First-principles data

amorphous SiO2 with one OH group to six Si (modelled as Si36O75H6), reaction Si-OH + H2O → Si-OH + H2O of one molecule with one Si-OH bond, lowest found in a search over such bonds / rev-vdW-DF2 on r2SCAN+rVV10 geometries (remark: barely checked against measurements; the glass is a bond-switching model; probably about 0.2 eV too low, to judge by coupled cluster on molecules) / transition-state energy relative to the gas-phase molecule and pristine glass 0.62 eV
InN (indium nitride) / r²SCAN / on-site IFC of N (softest axis) 13.3 eV/Å² / on-site IFC of N (intermediate axis) 14.0 eV/Å² / on-site IFC of N (stiffest axis) 14.0 eV/Å²
bare TiN(100), tricarbonyl(2,3-dimethylbutadiene)ruthenium adsorbed on a full inhibitor layer of bis(dimethylamino)dimethylsilane (bound by SiMe2(NMe2)2 → SiC4H12N* + C2H6N*; 1.1 per nm²), less one molecule per cell,, 1.78 nm² cell / rev-vdW-DF2//r2SCAN+rVV10 (remark: not checked against measurements) / adsorption energy for molecular (undissociated) adsorption, negative if favorable -1.19 eV
Ni(Me-amd)2 adsorbed on Ni-terminated δ-Ni2Si(100) (axes b < a < c), Me-amd: N,N'-dimethylacetamidinate / detailed balance with unit sticking on r2SCAN+rVV10//rev-vdW-DF2 (remark: the same calculation in rev-vdW-DF2 missed its lab check on binding energies) / log10(kd/s⁻¹) for desorption at 200 °C -26.9 / log10(kd/s⁻¹) for desorption at 300 °C -18.5 / log10(kd/s⁻¹) for desorption at 400 °C -12.6
initially bare bixbyite In2O3(111), after replacing 5.1 O per nm² by S, reaction O(surface) + H2S(g) → S(surface) + H2O(g), periodic surface cell, 1.78 nm² in area / HSE06//r2SCAN+rVV10 (remark: not checked against measurements) / mean differential reaction energy over the range from zero to this coverage -1.11 eV / average reaction energy from 3.4 per nm² to this coverage -0.74 eV
C [Fd-3m], interstitial Fe, charge -2, no free-carrier scattering, 1e20 defects/cm³ / PBEsol (partly with r2SCAN force constants) + T-matrix and Boltzmann transport (remark: the same calculation in r2SCAN missed its lab check on dopants that give free carriers; from a small supercell, whose images affect the defect strongly) / reduction in lattice thermal conductivity at room temperature 82 % / increase in inverse thermal conductivity at room temperature 2.0 m K/kW
GaN (gallium nitride), Na atom occupying a Ga lattice site (Na_{Ga}), charge +1, spin 3/2, about C3v symmetry, nucleus: Ga with 4 N at 1.91 to 1.96 Å, 3.35 Å from the atom with the most spin, mean of 3 alike / DD-PBE0 on HSE06 geometries (remark: the isotropic part lacks core polarization) / gallium-69 contact hyperfine constant -15.3 MHz / anisotropic part (A∥ − a_iso)/2 of the ⁶⁹Ga hyperfine interaction 0.46 MHz
V_O defect in the interface region of a-Al2O3 on a-In3GaZn2O8, distance to interface 1 = 2.6 Å, in a-In3GaZn2O8, nearest neighbors 3 × In, 1 × Zn / HSE (remark: one site in one model; a metastable level; the glass itself may hold the carrier; the defect moves or rebonds away from this site; not converged with the cell's size; a lower structure may be missing; this method missed its lab check; includes rebonding) / ε_vert(+1→+2) − E_VBM(a-In3GaZn2O8) 1.04 eV / configuration coordinate displacement ΔQ for the +2/+1 transition 8.1 amu^½ Å
gaseous Pd(allyl)2⁺, doublet, cation of: bis(allyl)palladium / ωB97X-D3(BJ) / minimum center–ligand bond length r(Pd–C) 2.179 Å / longest Pd(center)–C(ligand) distance 2.252 Å / allyl-Pd-allyl angle 160 degrees
gas-phase reaction Al(dmap)Cl2 → Al(CH3N(CH2)CH3)Cl2 + CH3CHO, dmap: 1-dimethylamino-2-propoxide / PBE0-D3(BJ) / TS imaginary mode frequency (absolute value) 160 cm⁻¹ / carbon–carbon distance in the transition structure (bond being broken) 2.563 Å / TS Al···O distance (bond cleavage) 1.96 Å / forming Al-C bond distance at the TS 2.024 Å
non-crystalline In–Ga–Zn oxide with [In]:[Ga]:[Zn] = 10:1:1, O atom (bonded to 3 In at 2.01 to 2.17 Å), non-defective cell, melt-quench realization 3 / LAK on r2SCAN geometries (remark: such values missed their lab check; a learned potential made the glass) / NQCC C_Q for ¹⁷O 5.10 MHz
a-InGaZnO4 obtained at a quenching rate of 3 K ps⁻¹, O atom (bonded to 1 In, 1 Ga and 1 Zn; 3.27 Å from the defect) (the higher in coupling of 2 such) at an O vacancy (charge 0; the missing O was bonded to 1 In, 1 Ga and 2 Zn; nearest metals Zn at 1.4 Å, Zn at 1.7 Å, In at 2.3 Å, Ga at 2.7 Å and Ga at 3.1 Å) / LAK on r2SCAN geometries (remark: such values missed their lab check; a learned potential made the glass; includes a lasting rearrangement of the glass) / NQCC C_Q for ¹⁷O 3.67 MHz
adsorbed TaNCl3 on ε-TaN(10-11) (N termination) / optB88-vdW//rev-vdW-DF2 (remark: the same calculation in rev-vdW-DF2 missed its lab check) / formation energy referenced to solid Ta and gas-phase HCl, NH3 and H2 -7.64 eV
a-HfO2 with a surface OH coverage of 6.7 per nm², reaction Hf(NMe2)4 → HfC8H24N4(H)* (in which the surface's O-H bond parts, with what it took from the surface in brackets; Hf(NMe2)4 = tetrakis(dimethylamido)hafnium) at a full inhibitor layer of bis(dimethylamino)dimethylsilane (bound by SiMe2(NMe2)2 + H* → SiC4H12N* + C2H7N; 1.7 per nm²), 1.19 nm² of surface per supercell / r2SCAN+rVV10 (remark: not checked against measurements; one patch of a glass that a learned potential made) / apparent activation energy relative to the separated reactants -0.30 eV / activation barrier from the adsorbed state 0.60 eV / ΔETS = ETS(with inhibitor) − ETS(without inhibitor), best site on each surface 2.15 eV
aqueous [Co(NH3)2(H2O)4]³⁺, octahedral, singlet / ωB97M-V/SMD//B3LYP-D4 with 12 explicit outer waters / Σq_IAO(outer H2O) 0.78 e
RuAl [Pm-3m], Ru-Al divacancy / GGA-PBEsol (remark: the same calculation in r2SCAN missed its lab check on diffusion in compounds; its lowest form is 2 × Ru vacancy plus Ru on Al's site; a lower path may exist; uses lower magnetic states in which it wasn't relaxed) / migration energy ΔEm 2.31 eV / sum of defect formation energy and migration barrier, stoichiometric crystal at 300 °C 6.14 eV / migration energy referenced to the lowest-energy metastable state on the migration path 2.12 eV / energy of the migration saddle point above the unreconstructed defect configuration 1.41 eV
Si(100)-(2×1), with one H on each dimer atom, etch step (*Si)2(*SiH)SiF + HF(g) + H2O(g) → (*Si)(*SiH)SiF2 + *SiH + H2O(g) (HF breaking the Si-Si back bond, with H2O as the proton's relay; biaxially strained by +2%), 1.23 nm² cell / r2SCAN+rVV10 (remark: its k-points omit Γ, so the gap may be too wide) / slab valence band maximum (VBM) including surface states, relative to vacuum, before reaction -5.61 eV / slab LUMO energy vs. vacuum before the reaction step -4.00 eV / highest occupied energy level of the slab relative to vacuum after the reaction step and removal of any gaseous product -5.75 eV / slab LUMO energy vs. vacuum after reaction, with any gas-phase product removed -4.02 eV
a-SiO2 with a surface OH coverage of 4.1 per nm², reaction Mo(cht)(CO)3 → Mo(cht)(CO)2* + CO (Mo(cht)(CO)3 = tricarbonyl(cycloheptatriene)molybdenum) at a full inhibitor layer of butylphosphonic acid (bound by BuPO3H2 + OH* → PC4H10O3* + H2O; 3.4 per nm²), less one molecule per cell,, 1.45 nm² of surface per supercell / optB88-vdW//r2SCAN+rVV10 (remark: not checked against measurements; a spectator ligand has slipped on or left its metal; from a constrained structure, not a true saddle; one patch of a glass that a learned potential made; the slab has a lower form) / apparent activation energy relative to the separated reactants 1.14 eV / activation barrier from the adsorbed state 2.17 eV / ΔETS = ETS(with inhibitor) − ETS(without inhibitor), best site on each surface 0.73 eV
elementary step H2O* → OH* + H* on O-covered Ru(0001) with 11.8 preadsorbed O atoms per nm², slab area 1.02 × 10⁻¹⁴ cm² per cell / harmonic transition-state theory on rev-vdW-DF2 (remark: this method missed its lab check on clean surfaces' barriers; the layer rearranges into a higher form than its reference, and a lower one may exist) / lg(k_fwd/s⁻¹) at 200 °C 1.2 / lg(k_fwd/s⁻¹) at 300 °C 3.2 / lg(k_fwd/s⁻¹) at 400 °C 4.7
Rh(CH3)F5 adsorbed on the Al/Rh-terminated RhAl(110) surface / rev-vdW-DF2 (remark: this method missed its lab check; some starts fell apart, so it may be short-lived) / formation energy referenced to solid Rh and gas-phase CH4, HF and H2 1.19 eV
HfZrO4 (HZO) [Pc, #7], F-C pair (F_{O}–C_{O}), polar o-phase, Hf/Zr on alternating (001) planes, q = -3, first O site: 2 × Hf at 2.12–2.24 Å, 2 × Zr at 2.15–2.26 Å, second O site: 2 × Hf at 2.04–2.13 Å, 1 × Zr at 2.17 Å / r²SCAN / net atomic charge from Bader analysis for one Zr atom 3.0 Å from the center of the defect 2.66 e / net atomic charge from Bader analysis for one Hf atom 3.0 Å from the center of the defect 2.67 e / net atomic charge from Bader analysis for one O atom 3.3 Å from the center of the defect -1.35 e / net atomic charge from Bader analysis for one O atom 3.4 Å from the center of the defect -1.33 e / net atomic charge from Bader analysis for one Zr atom 3.7 Å from the center of the defect 2.47 e / net atomic charge from Bader analysis for one O atom 3.8 Å from the center of the defect -1.32 e
zinc-blende GeSi [F-43m, #216], Sb atom occupying a Ge lattice site (Sb_{Ge}), ordered approximant, net defect charge +1 e / HSE / shortest Sb–Si distance around Sb (×4) 2.56 Å / Sb–Si stretching force constant for the 4 nearest Si neighbors 7.4 eV/Å²
non-crystalline In–Ga–Zn oxide with [In]:[Ga]:[Zn] = 3:2:1, O atom (bonded to 1 In and 2 Ga; 2.54 Å from the defect) at an O vacancy (charge 0; the missing O was bonded to 2 In and 2 Ga; nearest metals In at 1.9 Å, Ga at 2.2 Å, In at 2.3 Å, Ga at 2.4 Å and In at 2.9 Å) / r²SCAN (remark: not checked against measurements; a learned potential made the glass; with the core hole its sign may differ) / O 1s XPS binding energy shift (initial-state approximation) referenced to the mean of all O sites in the defect-free film 0.03 eV / initial-state O 1s core-level shift (CLS) from the same atom's binding energy in the pristine structure 0.17 eV
aqueous equilibrium [WO3(OH)]⁻ + H3PO4 + H2O ⇌ [WO2(HPO4)(OH)(H2O)2]⁻, ligand, in any protonation state: phosphate / ωB97M-V/SMD//B3LYP-D4 with 12 explicit outer waters plus a DLPNO-CCSD(T) correction found without them (remark: not checked against measurements, and ωB97M-V/SMD's mean absolute error on binding constants is 1.8 log units) / decadic logarithm of Keq at 25 °C 5.5